DFT results

Crystal; Symmetry; experimental value; Functional; Result
Pb3Si4C5Ge2; Cm, monoclinic; -; PBEsol; "density 6.672 g/cm³; mean distance to the nearest neighbour 2.066 Å; lattice constant b 3.159 Å; lattice constant c 10.29 Å; β of the conventional cell 99.58 °; mean distance from the Pb site to its first shell of neighbours 2.632 Å"
Mn2CuZn; P4/mmm, tetragonal; -; PBEsol; "density 7.892 g/cm³; mean distance to the nearest neighbour 2.522 Å; lattice constant a 2.967 Å; lattice constant c 5.707 Å; mean distance from the Cu site to its 14 nearest neighbours 2.687 Å"
MgIn2SnO6; P-6m2, hexagonal; -; PBEsol; "density 6.141 g/cm³; mean distance to the nearest neighbour 2.032 Å; lattice constant a 3.533 Å; lattice constant c 11.72 Å; mean distance from the Mg site to its 3 nearest neighbours 2.031 Å"
MgYAuCd; F-43m, cubic; -; PBE; "density 8.007 g/cm³; mean distance to the nearest neighbour 3.053 Å; lattice constant a 7.051 Å; mean distance from the Cd site to its 8 nearest neighbours 3.053 Å"
Cd3Hg3S4Se2; P3m1, trigonal; -; PBE; "density 6.102 g/cm³; mean distance to the nearest neighbour 2.601 Å; lattice constant a 4.284 Å; lattice constant c 20.98 Å; mean distance from the Hg site to its 4 nearest neighbours 2.633 Å"
TaNbS2Se2; P3m1, trigonal; -; r2SCAN+D3(BJ); "density 6.580 g/cm³; mean distance to the nearest neighbour 2.522 Å; lattice constant a 3.390 Å; lattice constant c 25.15 Å; mean distance from the Nb site to its 6 nearest neighbours 2.509 Å"
Zr2WTaSi4; Pm, monoclinic; -; LDA; "density 8.773 g/cm³; mean distance to the nearest neighbour 2.539 Å; lattice constant a 5.049 Å; lattice constant b 3.857 Å; lattice constant c 6.416 Å; β of the conventional cell 92.21 °"
CuGaTe2; R3m; CuGaTe2 (chalcopyrite, I-42d): density = 5.95 g/cm³ (298 K); rev-vdW-DF2; "density 6.914 g/cm³; mean distance to the nearest neighbour 2.690 Å; lattice constant a 4.084 Å; lattice constant c 19.38 Å; mean distance from the Cu site to its 6 nearest neighbours 2.662 Å"